Simulation summary

We ran HSE on an interstitial lithium atom in ZrO2 (zirconia) in Pca21, No. 29 (remark: the carriers may be the host's own; a lower state may be missing; this method missed its lab check on levels) and found that its FWHM at 300 K of the luminescence from hole capture by a centre of charge 0 is 0.67 eV.
When thermal ALD of Mo on Mo(110) using MoOCl3 and CH3OH (doses: 10 Pa for 2 s then 100 Pa for 10 s, with 5 s purges) is calculated with a mean-field microkinetic model on rev-vdW-DF2 (worse than guessing on published processes) (remark: this model missed its lab check; saturation is unsure, as dense layers rebuild the surface; no growth of Mo; that may be false, as this functional puts deposition too far uphill), the net growth per cycle (GPC) of Mo at 100 °C is 0.00 atoms/nm² and the net growth per cycle (GPC) of Mo at 200 °C is 0.0061 atoms/nm².
When a Ga atom (bonded to 4 O at 1.80 to 1.90 Å) (the lower in coupling of 2 such) in amorphous InGaZnO4 (cooled at 270 K/ps) (defect-free, quenched sample 7) is calculated with LAK on r2SCAN geometries (remark: such values missed their lab check; a learned potential made the glass), the NQCC C_Q for Ga-71 is -17.0 MHz.
We ran r2SCAN + a Boltzmann size-effect model on D022 vanadium trialuminide in I4/mmm, No. 139 ((100) top surface, current in that plane and perpendicular to [010], single crystal with fully diffuse surfaces, D022 structure) (remark: not checked against measurements; its bulk resistivity comes from a calculation that missed its lab check) and found that its resistivity at 295 K for a film thickness of 5 nm is 86.7 micro-ohm cm, its resistivity at 295 K for a film thickness of 10 nm is 63.0 micro-ohm cm and its resistivity at 295 K for a film thickness of 20 nm is 48.2 micro-ohm cm.
When MeNH2 adsorbed on bare W(110) (coverage 0.88 per nm², intact) is calculated with RPA@PBEsol//r2SCAN+rVV10 (remark: not checked against measurements), the adsorption energy (negative if bound) is -1.34 eV.
When an interstitial H2O (molecular or as 2 OH) in a-In-Ga-Zn-O with In:Ga:Zn = 1:3:2 (at a site beside a void where it rests at charge 0 as two hydroxyls, with O bonded to Ga at 1.89 Å, Zn at 2.00 Å, Zn at 2.28 Å, and O bonded to Ga at 1.94 Å, Zn at 1.99 Å) is calculated with r²SCAN (remark: a learned potential made the glass; not checked against measurements, and a related check on crystals missed; one site in one model), the energy of the hydroxyl pair with respect to the undissociated molecule is -0.91 eV.
We ran PBEsol ΔSCF on r2SCAN geometries on Al on Hf's site next to N on O's site in monoclinic HfO2 in P21/c (charge +2, on the O site with 3 Hf at 2.04 to 2.14 Å, atom: Hf with 6 O at 2.03 to 2.22 Å and 1 N at 2.43 Å, 2.2 Å from the defect) (remark: such values missed their lab check, which had only other elements; the frozen core may make Hf's shifts 10 to 20% too large) and found that its Hf 4f core-level shift (CLS) referenced to the ideal bulk crystal is 0.41 eV.
When C on Si's site next to interstitial C in diamond cubic Si in Fd-3m (charge 0, D2d symmetry, local vibrational mode: the highest of 3, mainly a stretch of C-C) is calculated with HSE06 at r2SCAN's lattice (remark: the ground state's spin is unsure), the harmonic frequency calculated in the 64-atom host supercell with one k-point is 1182 cm-1.
When O on S's site next to a vacancy of Mo in 2H-MoS2 in P63/mmc (2H polytype, at the measured lattice, charge -2, atom: O with 2 Mo at 1.91 to 2.00 Å, part of the defect) is calculated with r2SCAN ΔSCF (remark: such values missed their lab check), the O 1s core-level binding energy shift relative to substitutional O on the S site in charge state 0 is -1.87 eV, the initial-state O 1s binding-energy shift with respect to the O_S defect with charge 0 is -1.67 eV and the O 1s XPS shift due to final-state effects (referenced to oxygen substituting for sulfur in the 0 charge state) is -0.20 eV.
When the breakup of the free negative ion MoSF3⁻ into MoF3⁻ and S fragments is calculated with ωB97M-V//ωB97X-D3(BJ) (remark: not checked against measurements; a ground state's spin is unsure), the reaction energy for dissociation at 0 K is 5.13 eV.
When an isolated pair of neutral Ge and W atoms (lowest electronic state found, the interaction energy over the bare nuclei's repulsion) is calculated with scalar-relativistic r2SCAN (remark: not checked against measurements), the V(r)/[Z₁Z₂e²/(4πε₀r)] at a separation of 0.8 Å is 0.0110 and the V(r)/[Z₁Z₂e²/(4πε₀r)] at a separation of 0.9 Å is 0.00753.
We ran HSE on Te-for-Mo substitution in a freestanding 2H-phase MoTe2 monolayer (remark: the spin is unsure; may be a broken-symmetry spin state; such sites, shapes and spins missed their lab check) and found that its spin magnetic moment per supercell, charge state +2 is 0.0 μB.
We ran PBE0-D3(BJ)//ωB97X-D3(BJ) on the gas-phase electron-impact dissociative ionization C2F3 + e⁻ → F⁺ + CF2C + 2e⁻ (parent molecule: trifluorovinyl radical) (remark: not checked against measurements) and found that its thermochemical threshold E_th(0 K) is 22.21 eV.
When a C atom (bonded to O and Co, and to 3 Rh of the surface; one of 2 alike) of intact adsorbed dicobalt hexacarbonyl tert-butylacetylene on pristine Rh(111) (coverage 1.01 per nm²) is calculated with r2SCAN ΔSCF on r2SCAN+rVV10 geometries (remark: not checked against measurements; at best metastable, as a reacted form is lower), the core-level C 1s binding-energy shift (relative to C bonded to O and Co in gaseous CCTBA, after adding the adsorbate-free surface's work function) is -2.63 eV, the initial-state part of the C 1s shift (relative to C bonded to O and Co in gaseous CCTBA, after adding the adsorbate-free surface's work function) is 0.46 eV and the final-state (screening) part of the C 1s shift (relative to C bonded to O and Co in gaseous CCTBA, after adding the adsorbate-free surface's work function) is -3.09 eV.
When the gas-phase dissociative ionization e⁻ + NbCl5 → NbCl4 + Cl⁺ + 2 e⁻ is calculated with PBE0-D3(BJ)//ωB97X-D3(BJ) (remark: not checked against measurements), the thermochemical threshold E_th(0 K) is 15.86 eV.
We ran transition-state theory on HSE06-D3(BJ)//r2SCAN+rVV10 on the etch step (*O)2Si(OH)2 + H2O(g) + H2O(g) → (*O)Si(OH)3 + *OH + H2O(g) (H2O breaking the Si-O back bond, with a second H2O as the proton's relay; once the site has reacted with 1 H2O) on SiO2 (amorphous, OH surface density 4.1/nm²) (at the Si that starts bonded to O at 1.61, O at 1.63, O at 1.63 and O at 1.63 Å, whose 1.63 Å bond breaks, 1.45 nm² cell) (remark: r2SCAN+rVV10 missed its lab check on barriers; a barrierless path may exist; one patch of a glass that a learned potential made; one site of one small amorphous model; the surface is metastable, as it has a lower form) and found that its log10(k/s⁻¹) for barrier crossing from the adsorbed state at 25 °C is -13.0, its log10(k/s⁻¹) for barrier crossing from the adsorbed state at 250 °C is -2.1 and its log10(k/s⁻¹) for barrier crossing from the adsorbed state at 600 °C is 3.6.
We ran r²SCAN on the Al-rich antiphase boundary on (1 0 0) with displacement vector 1/2[1 -1 0] in L12 Al3Sc and found that its distance from the center of the largest interstitial hole to the nearest nucleus is 2.04 Å.
We ran PBE0-D3(BJ) on the gas-phase reaction P(NMe2)3 → PH(NMe2)2 + MeN=CH2 and found that its absolute value of the TS imaginary frequency is 839 cm-1, its d_TS(C-H), breaking bond is 2.005 Å, its d_TS(P-N), breaking bond is 1.629 Å and its d(P-H) of the forming bond in the transition state is 1.446 Å.
We ran r2SCAN + harmonic transition-state theory on an O vacancy near the HfO2/SiO2/Si0.75Ge0.25(001) interface (Si0.75Ge0.25 strained to Si) (0.7 Å into the amorphous SiO2 from interface 1, the upper (001) face of Si0.75Ge0.25 against SiO2, total charge 0, reaction: Si-Si + H2 → Si-H + H-Si) (remark: one path at one site in one model; the reactants have a lower arrangement; only H's modes are counted; no tunnelling; not checked against measurements) and found that its H/D KIE for the forward step at 125 °C is 2.6 and its H/D KIE for the forward step at 400 °C is 2.2.
When the reaction N-H* + MoO2Cl2 → N-MoO2Cl* + HCl at a full inhibitor layer of pivalic acid (bound by tBuCOOH + NH2* → C5H9O2* + NH3; 3.4 per nm²), less one molecule per cell, on amorphous Si3N4 with surface densities of 4.3 NH2 and 4.3 NH per nm² (1.16 nm² cell, gas at 10 Pa) is calculated with transition-state theory on rev-vdW-DF2//r2SCAN+rVV10 (remark: not checked against measurements; its edge-sharing tetrahedra may be unusually reactive; one patch of a glass that a learned potential made; the slab has a lower form; with estimated vibrations), the activation energy for reaction out of the adsorbed state from the Arrhenius equation at 400 °C is 1.38 eV, the log10 of the rate constant from the adsorbed state in s⁻¹ at 400 °C is 2.9, the log10 k_r (reverse reaction, k_r in s⁻¹) at 400 °C is 11.4 and the log10 of the reactive sticking coefficient at 400 °C is -10.0.
When an O vacancy in amorphous In-Ga-Zn oxide (In:Ga:Zn = 2:3:1) (174-atom sample no. 8) is calculated with HISS (remark: a learned potential made the glass; not checked against measurements; the highest saddle's energy is only estimated; corrected for the glass's own relaxation), the long-range migration barrier from the lowest-energy site, charge state +2 is 1.43 eV.
When polar orthorhombic Hf0.5Zr0.5O2 (space group 29) with a cation-site Ti fraction of 18.8% (stress-free, one quasi-random Hf13Zr13Ti6O64 cell) is calculated with r2SCAN+rVV10, the density is 7.639 g cm⁻³ and the effective polar vibrational mode frequency is 277 cm-1.
We ran LC-ωPBE-D3(BJ)/SMD//B3LYP-D4 on the aqueous cleavage of the Hf-O bond of Hf(OH)3-OTi(OH)3 (a cluster model of doped or mixed HfO2) by HF (3 further explicit waters, etchant at 1 mol/L, a path on which the metal first binds the new group) (remark: this method missed its lab check; includes the metal's uptake of water; the metal may hold too few waters; forms with a further bridge, which can be much lower, were left out) and found that its ΔG(separated reactants → product complex) at 25 °C is -68.7 kJ/mol.
When the gas-phase reaction BMe2(OMe) → BHMe2 + HCHO is calculated with transition-state theory on PBE0-D3(BJ) (remark: not checked against measurements), the log10[k∞(200 °C)/s⁻¹] is -14.6, the log10[k∞(300 °C)/s⁻¹] is -9.8 and the log10[k∞(400 °C)/s⁻¹] is -6.3.